Simulation summary

DFT-r2SCAN gives neutral Ru<sub>Al</sub> (14-fold site) in Al<sub>3</sub>Rh<sub>2</sub>Ru (P4/mmm) (24-atom cell, from the pure elements) a defect formation energy of 3.2 eV. DFT-r2SCAN predicts that GaPt<sub>2</sub>Y<sub>2</sub> (P4/mbm) has an energy of formation of -1.1 eV/atom. rVV10 gives neutral Te<sub>i</sub> in WNb<sub>3</sub>SeTe<sub>7</sub> (Cm) (36-atom cell) a density of states within about 0.4 eV of the Fermi level of 0.637 states/eV per atom. DFT-PBEsol gives the (110) Cu<sub>4</sub>NiRh surface (P4/mmm) (5.4 Å film) a mean distance to the nearest neighbour of 2.464 Å, a distance between the film's outermost nuclei of 3.693 Å and a shortest distance between two atoms of 2.399 Å. SOGGA gives the (10-10) Zn<sub>2</sub>Sr surface (P6<sub>3</sub>/mmc) (15.0 Å film) a work function of 2.4 eV. TM predicts that Sn<sub>3</sub>PtPd<sub>2</sub>Sc<sub>3</sub> (P-6) has a calculated band gap of 0.0 eV. DFT-PBEsol gives L12 TaCo3 (Pm-3m) a density of states within about 0.4 eV of the Fermi level of 1.078 states/eV per atom. BLYP predicts that Ag substituting for Cd in CdSnPSb (Cc) (25% Ag) has a calculated gap between filled and empty levels of 0.000 eV. N12 predicts that Bi<sub>Sn</sub> (site 7 of 8) in Sn<sub>8</sub>Ge<sub>3</sub>Si<sub>5</sub> (Pm) (1 in 16) has a density of states within about 0.4 eV of the Fermi level of 0.175 states/eV per atom. SOGGA gives the (100) surface of Rh3Pt7 (C2/m) (13.7 Å film) a work function of 4.9 eV. PET-MAD-S 1.6 (machine-learned potential) gives the (110) Ir<sub>2</sub>HfSc surface (P4/mmm) (4.4 Å film) a surface energy of 1.9 J/m2. r²SCAN+rVV10 gives NiFe<sub>3</sub> (R-3m) a density of states within about 0.2 eV of the Fermi level of 0.541 states/eV per atom, a mean Fermi velocity of 4.752 10⁵ m/s, a spin polarisation near the Fermi level of -51.31 % and a largest spin moment on one atom of 2.852 μB.